First-principles data

## Sc3CdC (space group No. 221)
GGA-PBEsol results
volume: 18 Å³/atom

## Tl2WO4 (space group No. 12)
r2SCAN meta-GGA results
formation energy: -1.8 eV/atom
expt.: Tl2WO4 (phase not stated): formation enthalpy = -1159 kJ/mol, or -1.716 eV/atom (298 K)